Computed values

formula & space group & functional & result \\
\hline
Mn2TaV & P4/mmm, No. 123 & r²SCAN & magnitude of CQ(V) 1.11 MHz; max. NQR freq. (V) 0.238 MHz; principal EFG component Vzz at the Mn site -0.01 ×10²¹ V/m² \\
Rb2VSe2S & C2/m & r2SCAN+rVV10 & magnitude of CQ(S) 3.19 MHz; max. NQR freq. (S) 1.63 MHz \\
Cr2N (dichromium nitride) & P21/c, No. 14 & r²SCAN & magnitude of CQ(N) 0.457 MHz; max. NQR freq. (N) 0.427 MHz \\
ordered Hf0.5Ti0.5Ge2 & Amm2, No. 38 & r²SCAN & magnitude of CQ(Ti) 2.78 MHz; max. NQR freq. (Ti) 0.567 MHz \\
O2SScY & P4mm, No. 99 & r²SCAN & magnitude of CQ(S) 1.08 MHz; max. NQR freq. (S) 0.539 MHz \\
12442-type As4Ca2F2Fe4K & - & r²SCAN & magnitude of CQ(Ca) 0.559 MHz; max. NQR freq. (Ca) 0.120 MHz; principal EFG component Vzz at the Fe site -4.04 ×10²¹ V/m²; ηQ(Fe) 0.30; principal EFG component Vzz at the F site -0.84 ×10²¹ V/m²; ηQ(F) 0.81 \\
InNi6Ti & P4/mmm, No. 123 & r²SCAN & magnitude of CQ(In) 24.1 MHz; max. NQR freq. (In) 4.02 MHz \\
RbNaTlSb & R3m & r2SCAN+rVV10 & magnitude of CQ(Sb) 66.1 MHz; max. NQR freq. (Sb) 19.8 MHz \\
HfSnTc & I4/mmm, No. 139 & r²SCAN & magnitude of CQ(Tc) 25.8 MHz; max. NQR freq. (Tc) 3.97 MHz; principal EFG component Vzz at the Sn site -4.65 ×10²¹ V/m²; ηQ(Sn) 0.00 \\
GaVF4 & C2/c & r2SCAN+U & magnitude of CQ(V) 10.1 MHz; max. NQR freq. (V) 2.15 MHz \\
Br5CsTh & C2/c, No. 15 & r2SCAN+rVV10 & magnitude of CQ(Th) 3289 MHz; max. NQR freq. (Th) 969 MHz \\
BaGdAuSe2S & Cmcm & r2SCAN+rVV10 & magnitude of CQ(Gd) 149 MHz; max. NQR freq. (Gd) 80.9 MHz; principal EFG component Vzz at the Se site 18.5 ×10²¹ V/m²; ηQ(Se) 0.05; principal EFG component Vzz at the S site -6.62 ×10²¹ V/m²; ηQ(S) 0.89 \\
Cl5H3IrK2N & Pnma, No. 62 & r²SCAN & magnitude of CQ(N) 1.03 MHz; max. NQR freq. (N) 0.793 MHz \\
BaBi2PdPt & P21/m, No. 11 & r2SCAN+rVV10 & magnitude of CQ(Pd) 11.7 MHz; max. NQR freq. (Pd) 3.25 MHz \\
Nb3Cr2Ru & P4/mmm & r²SCAN & magnitude of CQ(Ru) 25.4 MHz; max. NQR freq. (Ru) 7.63 MHz \\
Ca3In3PtSi2 & P-62m, No. 189 & r²SCAN & magnitude of CQ(In) 165 MHz; max. NQR freq. (In) 27.3 MHz; principal EFG component Vzz at the Si site -5.00 ×10²¹ V/m²; ηQ(Si) 0.00 \\